KLiBeH$_4$ [P2$_1$/m]; r2SCAN; calculated band gap: 5.58 eV
ErBi$_2$O$_4$Cl [P4/mmm]; HSE06 (remark: 4f levels left out); calculated band gap: 2.45 eV